First-principles data

ZrHfGe2O8 (I-4m2), -1.5% (100) biaxial strain
functional: DFT (r2SCAN)
volume per atom: 11.4 Å³ per atom

Ga2InBAs4 (Pm)
functional: DFT (r2SCAN)
min. optical phonon freq. at Γ (imag. as negative): 48.75 1/cm

VCdMgO4 (Cm)
functional: DFT (r2SCAN)
heat of formation: -2.21 eV atom⁻¹

Mg3HfZrTiN6 (C2)
functional: DFT (LDA)
remark: doubtful: it includes the strain energy of another functional's geometry
heat of formation: -1.73 eV atom⁻¹